rhombohedral NiCo₃ScMg (space group R3m, rhombohedral) by vdW-DF2 (remark: doubtful: it includes the strain energy of another functional's geometry) => mixing energy relative to MgScNi₄ and MgScCo₄ in the F4̄3m structure 5.108 meV atom⁻¹